DFT results

At the r2SCAN level, InCoSr₂O₅ (No. 46) shows a formation energy of -2.21 eV/atom.
At the r2SCAN+rVV10 level, RbNaSb2O6 (P-31m) shows a formation energy of -1.78 eV/atom.
According to r2SCAN, PdCaAs (No. 194) has a formation energy of -1.05 eV/atom.
At the r2SCAN level, LuCuAs2 (P4/nmm) shows a formation energy of -0.84 eV/atom.
At the r2SCAN+U level, TcVKO₅ (No. 11) shows a formation energy of -2.17 eV/atom.
According to PBE, KAuO2 (Pmmm) has a formation energy of -0.80 eV/atom.
According to r2SCAN+U, V₅F₁₂ (No. 12) has a formation energy of -3.06 eV/atom.
According to r2SCAN+U, LiVO2F2 (P21) has a formation energy of -2.71 eV/atom.